According to harmonic transition-state theory on RPBE//rev-vdW-DF2, the reaction MoO2(acac)2* → MoO2(acac)* + acac* on Mo(110) precovered with 5.7 CH3 per nm² (1.75 nm² cell, acac: acetylacetonate) (remark: only an estimate, as no saddle converged; may be too fast, as any rise to the separated fragments isn't counted) has a log10(k_f/s⁻¹) at 200 °C of -4.4, a log10(k_f/s⁻¹) at 300 °C of -1.2, a log10(k_f/s⁻¹) at 400 °C of 1.0 and a log10 of the reactive uptake coefficient at 300 °C, excluding site blocking by the layer of -22.2. According to harmonic transition-state theory on r2SCAN+rVV10//rev-vdW-DF2, N2H4* dissociation to 2 NH2* on the Ru(0001) surface covered with 9.8 CO per nm² (1.02 nm² surface supercell) (remark: the same calculation in rev-vdW-DF2 missed its lab check on clean surfaces' barriers) has a log10(k_f/s⁻¹) at 200 °C of 4.9, a log10(k_f/s⁻¹) at 300 °C of 6.4, a log10(k_f/s⁻¹) at 400 °C of 7.5 and a log₁₀(k_−1/s⁻¹), reverse step, per site with θ = 1 for each reacting adsorbate, T = 300 °C of -5.0. At the harmonic transition-state theory on rev-vdW-DF2 level, the reaction SiF* + H* → HF* + Si* on Rh(100) (remark: this method missed its lab check on barriers) shows a log₁₀(k_1/s⁻¹), forward step, per site with θ = 1 for each adsorbed reactant, T = 200 °C of -9.4, a log₁₀(k_1/s⁻¹), forward step, per site with θ = 1 for each adsorbed reactant, T = 300 °C of -5.5, a log₁₀(k_1/s⁻¹), forward step, per site with θ = 1 for each adsorbed reactant, T = 400 °C of -2.7 and a log₁₀(k_−1/s⁻¹), reverse step, per site with θ = 1 for each reacting adsorbate, T = 300 °C of 9.7. At the harmonic transition-state theory on optB88-vdW//rev-vdW-DF2 level, the reaction Ru(dmbd)(CO)3* → Ru(CH3C(CH2)C(CH2)CH2)(CO)3* + H* on Al-terminated RuAl(100) precovered with 4.3 C2H5 per nm² (1.61 nm² cell, dmbd: 2,3-dimethylbutadiene) (remark: the same calculation in rev-vdW-DF2 missed its lab check on clean surfaces' barriers; may be too fast, as any rise to the separated fragments isn't counted) shows a log10(k_f/s⁻¹) at 200 °C of -5.4, a log10(k_f/s⁻¹) at 300 °C of -2.6, a log10(k_f/s⁻¹) at 400 °C of -0.7 and a log10 of the reactive uptake coefficient at 300 °C, excluding site blocking by the layer of -14.0. According to harmonic transition-state theory on optB88-vdW//rev-vdW-DF2, MoO2Br2(ads) → MoOBr2(ads) + O(ads) on Si-terminated tetragonal MoSi2(112), N(CH3)2-precovered at 4.0 nm⁻² (1.24 nm² surface supercell) (remark: the same calculation in rev-vdW-DF2 missed its lab check on clean surfaces' barriers; the surface itself rearranges; may be too fast, as any rise to the separated fragments isn't counted) has a log10(k_f/s⁻¹) at 200 °C of 9.7, a log10(k_f/s⁻¹) at 300 °C of 10.3 and a log10(k_f/s⁻¹) at 400 °C of 10.7. According to harmonic transition-state theory on rev-vdW-DF2, the reaction Cu(hfac)(vtms)* → Cu(hfac)* + vtms* on Al-terminated θ-CuAl2(001) precovered with 1.6 CH3CH(CH2)CH3 per nm² (1.83 nm² cell, hfac: hexafluoroacetylacetonate, vtms: vinyltrimethylsilane, SiC5H12) (remark: this method missed its lab check on clean surfaces' barriers; the layer has a lower arrangement that the search missed; the barrier may be too high, as the path starts above the reactants' lowest state; the saddle has no imaginary mode on a rigid slab; the layer rearranges into a lower form than its reference; may be too fast, as any rise to the separated fragments isn't counted) has a log10(k_f/s⁻¹) at 200 °C of 2.9, a log10(k_f/s⁻¹) at 300 °C of 4.8, a log10(k_f/s⁻¹) at 400 °C of 6.1 and a log10 of the reactive uptake coefficient at 300 °C, excluding site blocking by the layer of 0.0. At the harmonic transition-state theory on RPBE//rev-vdW-DF2 level, Ni(CH2CHCH2)2* → Ni(CH2CHCH2)(CH2CCH2)* + H* on Si-terminated NiSi2(111) with 7.8 H nm⁻² preadsorbed (1.15 nm² surface supercell) (remark: the layer rearranges into a higher form than its reference, and a lower one may exist; the barrier may be too low, as DFT didn't follow the whole path; may be too fast, as any rise to the separated fragments isn't counted) shows a log10(k_f/s⁻¹) at 200 °C of 0.1, a log10(k_f/s⁻¹) at 300 °C of 2.5, a log10(k_f/s⁻¹) at 400 °C of 4.2 and a log10 of the reactive uptake coefficient at 300 °C, excluding site blocking by the layer of -17.0. At the harmonic transition-state theory on rev-vdW-DF2 level, surface decomposition of AlHI* to AlI* + H* on the Al termination of NiAl(100) (remark: this method missed its lab check on barriers) shows a log10(k_f/s⁻¹) at 200 °C of 9.7, a log10(k_f/s⁻¹) at 300 °C of 10.3, a log10(k_f/s⁻¹) at 400 °C of 10.8 and a log₁₀(k_−1/s⁻¹), reverse step, per site with θ = 1 for each reacting adsorbate, T = 300 °C of 7.5. According to harmonic transition-state theory on RPBE//rev-vdW-DF2, Al(CH2CHCH2)(C2H5)2* → Al(CH2CHCH2)(C2H5)* + C2H5* on Al-terminated Ni2Al3(10-11) (remark: the barrier may be too low, as DFT didn't follow the whole path) has a log10(k_f/s⁻¹) at 200 °C of 8.8, a log10(k_f/s⁻¹) at 300 °C of 9.4, a log10(k_f/s⁻¹) at 400 °C of 9.8, a log₁₀(k_−1/s⁻¹), reverse step, per site with θ = 1 for each reacting adsorbate, T = 300 °C of 3.2 and a log10 of the reactive sticking coefficient at 300 °C of -1.1. At the harmonic transition-state theory on rev-vdW-DF2 level, the reaction Ti(N(CH3)2)2Cl2* → Ti(CH3NCH2)(N(CH3)2)Cl2* + H* on Si-terminated C54-TiSi2(111) precovered with 7.3 CH3 per nm² (1.36 nm² surface supercell) (remark: this method missed its lab check on clean surfaces' barriers; the surface itself rearranges; the layer rearranges into a lower form than its reference; an adsorbed state may be short-lived; the layer has a lower arrangement that the search missed; counts from the reactant's rearranged layer; may include a further rebuilding of the surface; may be too fast, as any rise to the separated fragments isn't counted) shows a log10(k_f/s⁻¹) at 200 °C of -2.0, a log10(k_f/s⁻¹) at 300 °C of 0.5 and a log10(k_f/s⁻¹) at 400 °C of 2.3. At the harmonic transition-state theory on r2SCAN+rVV10//rev-vdW-DF2 level, the reaction SiHCl3* → SiCl3* + H* on Si-terminated TaSi2(10-12) precovered with 7.9 CH3 per nm² (1.53 nm² surface supercell) (remark: the same calculation in rev-vdW-DF2 missed its lab check on clean surfaces' barriers; the surface itself rearranges; the layer has a lower arrangement that the search missed; the barrier may be too low, as DFT didn't follow the whole path; may be too fast, as any rise to the separated fragments isn't counted) shows a log10(k_f/s⁻¹) at 200 °C of 1.2, a log10(k_f/s⁻¹) at 300 °C of 3.3 and a log10(k_f/s⁻¹) at 400 °C of 4.7. According to harmonic transition-state theory on r2SCAN+rVV10//rev-vdW-DF2, the reaction Hf(N(CH3)2)3(Cp)* → Hf(N(CH3)2)2(Cp)* + N(CH3)2* on Si-terminated HfSi(210) (axes b < c < a) (remark: the same calculation in rev-vdW-DF2 missed its lab check on barriers; DFT didn't follow the whole path) has a log10(k_f/s⁻¹) at 200 °C of 8.0, a log10(k_f/s⁻¹) at 300 °C of 8.7, a log10(k_f/s⁻¹) at 400 °C of 9.2, a log₁₀(k_−1/s⁻¹), reverse step, per site with θ = 1 for each reacting adsorbate, T = 300 °C of -4.6 and a log10 of the reactive sticking coefficient at 300 °C of 0.0.